r2SCAN+rVV10 + transition-state theory with a kT/h prefactor predicts that a normal Si–Si bond in the vicinity of the Si₀.₇₅Ge₀.₂₅(001)/SiO₂ interface (Si₀.₇₅Ge₀.₂₅ at the in-plane lattice constant of Si) (1.6 Å into the Si0.75Ge0.25 from interface 1, total charge 0, reaction: Si-Si + H2S → Si-SH + H-Si) (remark: one path at one site in one model; an end point may not be fully relaxed; more than one step, with one saddle converged; the reactants have a lower arrangement; not checked against measurements) has a log10 of the zero-point-energy-corrected forward reaction frequency in Hz (s⁻¹) at 125 °C of -12.4 and a log10 of the zero-point-energy-corrected forward reaction frequency in Hz (s⁻¹) at 400 °C of -1.8.